Computed values

BaMgF4 [Cmc21]; HSE06, on the structure from r2SCAN; ion-clamped dielectric constant from the HSE06 hybrid functional 2.17